{"formula": "wurtzite GaN", "sg": "P63mc", "case": "Fe on Ga's site next to Zn on Ga's site, net spin 4 μB at charge 0 and 5 μB at charge -1, in a metastable form at charge 0", "xc": "HISS", "remark": "such barriers missed their lab check, and real ones can be far lower", "classical capture barrier from the configuration-coordinate curves (electron capture at charge 0) [eV]": 2.17, "Marcus capture barrier (hole capture at charge -1) [eV]": 0.02}
{"formula": "amorphous HfO₂ on single-layer WSe₂", "case": "O atom (bonded to 3 Hf at 1.99 to 2.17 Å; 0.2 Å from the defect's centre; 6.2 Å into the amorphous HfO2 from the interface) at an O vacancy (charge +2; 6.4 Å into the amorphous HfO2 from the interface) in a stack", "xc": "HSE06 ΔSCF on HSE06+D3(BJ) geometries", "remark": "atoms' shifts narrowly missed their lab check; one small model of the interface; includes a wider rearrangement of the stack; an unsure alignment; atoms move off their sites; the defect has rebonded away from its first site", "core-level O 1s binding-energy shift (relative to the same atom without the defect) [eV]": 0.39}
{"formula": "4H-SiC(112̄0) with an overlayer of SiO₂", "case": "Si vacancy (charge +1; spin moment 1 μB; 0.7 Å into the 4H-SiC from the interface; nearest its centre are C at 0.4 Å, O at 1.4 Å and C at 1.6 Å) in a stack", "xc": "PBEsol on HSE06 geometries", "remark": "atoms' shifts narrowly missed their lab check; one small model of the interface; includes a wider rearrangement of the stack; atoms move off their sites", "initial-state Si 2p binding-energy shift caused by the defect (one atom 3.1 Å from the defect's centre, the lower in value of 2 sorts there) [eV]": 0.38, "initial-state Si 2p binding-energy shift caused by the defect (one atom 3.1 Å from the defect's centre, the higher in value of 2 sorts there) [eV]": 0.59, "initial-state Si 2p binding-energy shift caused by the defect (one atom 3.2 Å from the defect's centre) [eV]": 1.41, "initial-state Si 2p binding-energy shift caused by the defect (one atom 3.3 Å from the defect's centre) [eV]": 0.53, "initial-state C 1s binding-energy shift caused by the defect (one atom 3.6 Å from the defect's centre) [eV]": 0.79}
{"formula": "hafnon (hafnium silicate)", "case": "Cu dopant on a Hf site, charge 0, spin 3/2, about Cs symmetry, nucleus: Cu with 6 O at 1.98 to 2.18 Å, part of the defect and with the most spin", "xc": "r²SCAN on HSE06 geometries", "remark": "transition-metal guests' couplings missed their lab check; a lower, rearranged state exists; the ground state is unsure; much of the isotropic part may be the PAW potential's error; the orbital term is left out, and may be large", "isotropic ⁶³Cu hyperfine coupling a [MHz]": -150}